{"compound": "KLaTe2", "space_group": "#141", "method": "r2SCAN+rVV10", "heat of formation [eV per atom]": -1.69}